r2SCAN predicts that the (11-20) facet of Al2AsBP2 in #156 (9.2 Å film) has an ionization potential of 5.33 eV.

HSE06 gives Zn2SnAs3 in Cc a computed band gap of 0.00 eV.

HSE06+D3(BJ) gives vanadium replacing molybdenum in MoS4Se2W2 in #187 (1 in 4) (remark: doubtful: it includes the strain energy of another functional's geometry) a substitution energy E_sub of 0.31 eV.

PBEsol predicts that Sc2Zr2N3 in C2/m has a bulk modulus B0 of 179 GPa.

r2SCAN predicts that the (110) facet of HfMgZn2 in #225 (9.1 Å film) has a nearest-neighbor distance averaged over all atoms of 2.767 Å, a distance between the top and bottom atomic planes of the slab of 7.285 Å and a separation of the closest pair of atoms of 2.720 Å.

r2SCAN predicts that AgBaBiTe3 in #11 has a mean atomic volume of 35.1 Å³ per atom.

PBEsol predicts that the C(N) defect in AsNV3 in #63 (1 in 6) has a DOS near EF (about ±0.4 eV) of 0.891 states/eV per atom.

WC gives the Sn(Co) defect in B2 CoGa (1 in 16) a DOS near EF (about ±0.4 eV) of 0.572 states/eV per atom, a spin polarisation in the vicinity of the Fermi level of 10.12 %, a net spin magnetic moment per cell of 5.659 μB and a maximum spin magnetic moment on a single atom of 0.493 μB.

PBEsol predicts that the In(Pt) defect in MoPt2-type Pt2W (5.56% In) has a DOS near EF (about ±0.4 eV) of 0.530 states/eV per atom.

r2SCAN gives the (001) facet of Br2Cl2CuRb2 in #64 (7.1 Å film) an E_vac − E_CBM of 5.34 eV.

HSE06 gives the (11-20) facet of AlCoCu6 in #166 (4.0 Å film) a net magnetization of 0.22 Bohr magnetons per atom.

DD-r2SCANH predicts that the V(Al)× defect (site 2 of 4) in Al4In2P5Sb in #8 (36-atom cell) (remark: doubtful) has a computed widest DOS gap near the Fermi level EF of 0.721 eV.

SG4 predicts that the P(Sb) defect (site 3 of 3) in AsGa2In2Sb3 in #6 (1 in 12) (remark: doubtful: it includes the strain energy of another functional's geometry) has a substitution energy E_sub of -0.38 eV.

r2SCAN predicts that Ni7Pt5 in #12 has a mean atomic volume of 12.8 Å³ per atom.

r2SCAN gives Fe substituting for Ir in CaMg4Ir in Pmma (1 in 4) a DOS near EF (about ±0.4 eV) of 0.508 states/eV per atom, a spin polarisation in the vicinity of the Fermi level of -3.64 %, a net spin magnetic moment per cell of 2.509 μB and a maximum spin magnetic moment on a single atom of 2.775 μB.

PBEsol predicts that the Ge(Ag)× defect in AgCuGeHgTe4 in #82 (32-atom cell, from the pure elements) has a ΔEf of 1.22 eV.